DFT results

We ran r²SCAN molecular dynamics on a recoiling Al atom in AlSb (F-43m) (bonded to 4 Sb, 144-atom cell at 0 K, kicked about 3° off [110], 38° from pointing at a bonded neighbour, on a line that passes 0.2 Å from the Al atom 4.4 Å ahead) and found that its greatest kinetic energy of any other atom (after a recoil of 6.91 eV) is 1.0 eV, its greatest kinetic energy of any other atom (after a recoil of 8.29 eV) is 1.6 eV, its greatest kinetic energy of any other atom (after a recoil of 9.95 eV) is 1.4 eV, its greatest kinetic energy of any other atom (after a recoil of 10.9 eV) is 1.7 eV, its greatest kinetic energy of any other atom (after a recoil of 11.9 eV) is 1.4 eV and its greatest kinetic energy of any other atom (after a recoil of 14.3 eV) is 2.0 eV.
When a struck O lattice atom in GaInO4Zn (layered, Ga/Zn-ordered structure, axes b < a < c, bonded to 2 Ga and 2 Zn, 182-atom cell at 0 K, kicked along [0.73 1 0.09], 38° from pointing at a bonded neighbour, on a line that passes 0.5 Å from the O atom 3.2 Å ahead) is calculated with r²SCAN molecular dynamics, the greatest kinetic energy of any other atom (after a recoil of 11.9 eV) is 1.4 eV, the greatest kinetic energy of any other atom (after a recoil of 14.3 eV) is 1.5 eV and the greatest kinetic energy of any other atom (after a recoil of 17.2 eV) is 1.8 eV.
We ran r²SCAN molecular dynamics on a struck N lattice atom in BN (F-43m) (bonded to 4 B, 184-atom cell at 0 K, kicked along [0.32 -0.48 1], 26° from pointing at a bonded neighbour, on a line that passes 0.6 Å from the N atom 4.4 Å ahead) and found that its greatest kinetic energy of any other atom (after a recoil of 51.4 eV) is 12.9 eV, its greatest kinetic energy of any other atom (after a recoil of 56.3 eV) is 13.7 eV and its greatest kinetic energy of any other atom (after a recoil of 61.6 eV) is 14.7 eV.
We ran r²SCAN molecular dynamics on a struck O lattice atom in HfO2 (monoclinic baddeleyite structure, axes a < b < c, β = 99°, bonded to 3 Hf, 192-atom cell at 0 K, kicked along [0.28 -0.91 -1], 45° from pointing at a bonded neighbour, on a line that passes 0.3 Å from the O atom 2.5 Å ahead) and found that its greatest kinetic energy of any other atom (after a recoil of 11.9 eV) is 2.2 eV, its greatest kinetic energy of any other atom (after a recoil of 17.2 eV) is 3.8 eV, its greatest kinetic energy of any other atom (after a recoil of 20.6 eV) is 5.2 eV, its greatest kinetic energy of any other atom (after a recoil of 24.8 eV) is 8.0 eV, its greatest kinetic energy of any other atom (after a recoil of 29.7 eV) is 11.3 eV and its greatest kinetic energy of any other atom (after a recoil of 35.7 eV) is 15.7 eV.
We ran r²SCAN molecular dynamics on a recoiling W atom in WS2 (2H polytype, bonded to 6 S, 150-atom cell at 0 K, at r2SCAN+rVV10's lattice, kicked about 3° off [-1010], 38° from pointing at a bonded neighbour, on a line that passes 1.5 Å from the S atom 1.9 Å ahead) and found that its greatest kinetic energy of any other atom (after a recoil of 6.91 eV) is 0.9 eV, its greatest kinetic energy of any other atom (after a recoil of 11.9 eV) is 1.5 eV, its greatest kinetic energy of any other atom (after a recoil of 17.2 eV) is 2.3 eV, its greatest kinetic energy of any other atom (after a recoil of 24.8 eV) is 3.4 eV, its greatest kinetic energy of any other atom (after a recoil of 29.7 eV) is 4.0 eV and its greatest kinetic energy of any other atom (after a recoil of 35.7 eV) is 5.1 eV.
We ran r²SCAN molecular dynamics on a struck Ga lattice atom in GaSb (F-43m) (bonded to 4 Sb, 144-atom cell at 0 K, kicked along [-1 0.15 0.55], 46° from pointing at a bonded neighbour, on a line that passes 1.2 Å from the Sb atom 4.9 Å ahead) and found that its greatest kinetic energy of any other atom (after a recoil of 6.91 eV) is 1.3 eV, its greatest kinetic energy of any other atom (after a recoil of 8.29 eV) is 1.2 eV, its greatest kinetic energy of any other atom (after a recoil of 9.95 eV) is 1.6 eV, its greatest kinetic energy of any other atom (after a recoil of 11.9 eV) is 2.0 eV, its greatest kinetic energy of any other atom (after a recoil of 14.3 eV) is 3.5 eV and its greatest kinetic energy of any other atom (after a recoil of 17.2 eV) is 5.5 eV.
We ran r²SCAN molecular dynamics on a struck Si lattice atom in O2Si (α-quartz structure, bonded to 4 O, 180-atom cell at 0 K, kicked along [-0.41 0.18 0.24 -1], 51° from pointing at a bonded neighbour, on a line that passes 1.2 Å from the O atom 1.1 Å ahead) and found that its greatest kinetic energy of any other atom (after a recoil of 32.6 eV) is 2.3 eV, its greatest kinetic energy of any other atom (after a recoil of 35.7 eV) is 2.1 eV, its greatest kinetic energy of any other atom (after a recoil of 39.1 eV) is 2.1 eV and its greatest kinetic energy of any other atom (after a recoil of 42.8 eV) is 2.2 eV.
We ran r²SCAN molecular dynamics on a struck C lattice atom in CSi (P6_3mc) (4H polytype, on one of the polytype's inequivalent sites, bonded to 4 Si, 192-atom cell at 0 K, kicked along [0.01 0.04 -0.05 1], 69° from pointing at a bonded neighbour, on a line that passes 0.1 Å from the Si atom 3.1 Å ahead) and found that its greatest kinetic energy of any other atom (after a recoil of 35.7 eV) is 14.6 eV, its greatest kinetic energy of any other atom (after a recoil of 42.8 eV) is 19.9 eV, its greatest kinetic energy of any other atom (after a recoil of 51.4 eV) is 26.1 eV, its greatest kinetic energy of any other atom (after a recoil of 61.6 eV) is 34.0 eV, its greatest kinetic energy of any other atom (after a recoil of 67.5 eV) is 38.2 eV and its greatest kinetic energy of any other atom (after a recoil of 74 eV) is 43.2 eV.